Calculated properties

Crystal & Space group & Case & Functional & Remark & Result \\
\hline
Ni$_{5}$InP & P4/mmm, #123 & - & LDA (VWN) & - & mean density of states in a window of roughly ±0.2 eV centred on E$_{F}$ 0.242 states/eV per atom \\
LiIrSn$_{2}$ & Cmcm, #63 & - & r2SCAN & - & density ρ 9.011 g/cm^3; average nearest-neighbor distance ⟨d$_{NN}$⟩ 2.731 angstrom; lattice parameter a 4.178 angstrom; b 10.20 angstrom; length of lattice vector c 7.551 angstrom; Li-site bond length averaged over the 13 nearest neighbours 3.207 angstrom \\
RhGe$_{4}$ & P3$_{1}$21, #152 & - & r2SCAN & doubtful: the average over energy may be far from the value at the Fermi level itself, and can even change the other way & mean density of states in a window of roughly ±0.4 eV centred on E$_{F}$ 0.233 states/eV per atom \\
RePd$_{5}$Ge & P4/mmm, #123 & - & r2SCAN & - & calculated energy band gap 0.00 eV \\
CsLaSTe & R3m, #160 & (0001) biaxial strain, ε$_{∥}$ = -3.6%, ε$_{⊥}$ = 0 & HSE06 & - & average nearest-neighbor distance ⟨d$_{NN}$⟩ 3.124 angstrom; minimum distance from La to its nearest neighbors 2.890 angstrom; distance from La to its farthest first-shell neighbor 3.178 angstrom \\
Ti$_{2}$MoSeTe$_{5}$ & Cm, #8 & - & r2SCAN+rVV10 & - & mean density of states in a window of roughly ±0.2 eV centred on E$_{F}$ 0.810 states/eV per atom \\
MgRuCuZn & Pmmm & +3.6% biaxial strain in the (001) plane & LDA & - & mean atomic volume 13.7 Å3/atom \\
Heusler NbCo$_{2}$Al & Fm-3m, #225 & - & r2SCAN & - & mean atomic volume 13.1 Å3/atom \\